GeCO4 (F-43m) by HSE06 => computed direct band gap 4.922 eV
monoclinic GeO₄Ti (P2₁), using the GeSiO₄ cell parameters by PBEsol => computed direct band gap 3.841 eV
monoclinic germanium oxide (C2/c), +0.5% (001) biaxial strain by HSE06@PBE => computed direct band gap 5.522 eV [measured: unstrained GeO2 (rutile, P42/mnm): band gap = 4.68 eV]
monoclinic CaO₄Zn₃ (Pm) by PBE0@PBE => computed direct band gap 3.638 eV
cubic BiCoZr (F4̄3m), uniaxial [110] strain of +0.75% by GW (G0W0@PBE) => computed direct band gap 1.791 eV
cubic Cs₂F₆RbY (Fm3̄m) by PBEsol => computed direct band gap 6.105 eV
La2YAlO6 (P3m1) by AM05 => computed direct band gap 3.004 eV
rhombohedral dibismuth tritelluride (R3̄m), +2.4% (0001) biaxial strain by PBE+D3(BJ) (remark: doubtful: the gap is so narrow that the bands may be crossed or inverted) => computed direct band gap 0.134 eV [measured: unstrained Bi2Te3 (R-3m): smallest direct gap = 0.18 eV]